DFT results

| formula | case | theory | remark | result |
|---|---|---|---|---|
| amorphous In-Ga-Zn oxide (In:Ga:Zn = 2:1:1) | O atom (neighbours Ga at 2.03 Å (which has 5 O), In at 2.11 Å (5 O), In at 2.14 Å (5 O), In at 2.24 Å (4 O); 2.49 Å from the defect) at an O vacancy holding one H (charge +1; as H on metal; the missing O was bonded to 3 In; nearest metals In at 1.9 Å, In at 2.1 Å, In at 2.3 Å, In at 3.1 Å and Ga at 3.3 Å) | LAK ΔSCF on r²SCAN geometries | not checked against measurements; a learned potential made the glass; without the cell's charged background, about 0.2 eV higher per unit of positive charge | XPS chemical shift ΔE$_b$ of the O 1s level relative to its mean in the defect-free film 0.32 eV |
| a-GaZnO (Ga:Zn = 5:1) | O atom (neighbours Ga at 1.83 Å (which has 4 O), Ga at 1.91 Å (4 O), Zn at 1.99 Å (4 O); 2.49 Å from the defect) at interstitial H (charge -1; as H on metal; nearest metals Ga at 1.6 Å, Ga at 2.3 Å, Ga at 2.8 Å, Ga at 2.9 Å and Zn at 3.0 Å) | HSE06 ΔSCF on r²SCAN geometries | not checked against measurements; a learned potential made the glass; usually not the lowest form at this charge; without the cell's charged background, about 0.2 eV higher per unit of positive charge | XPS chemical shift ΔE$_b$ of the O 1s level relative to its mean in the defect-free film -0.32 eV |
| clean α-Al$_2$O$_3$(0001) surface | O atom (bonded to C and Ti, and to Al of the surface; one of 3 alike) of intact adsorbed Ti(OMe)4, θ = 0.73 nm⁻² | HSE06 ΔSCF on r²SCAN+rVV10 geometries | not checked against measurements | core-level O 1s binding-energy shift (relative to O bonded to C and Ti in gaseous Ti(OMe)4) 0.58 eV |
| bixbyite In$_2$O$_3$ | Ga–Mo complex ($\mathrm{Ga_{In}}$–$\mathrm{Mo_{In}}$), charge +3, on the In site with 6 O at 2.13 to 2.23 Å, atom: O with 1 Mo at 1.81 Å and 2 In at 2.30 to 2.39 Å, 1.8 Å from the defect | PBEsol ΔSCF on r²SCAN geometries | such values missed their lab check | O 1s core-level shift relative to the perfect crystal 1.64 eV |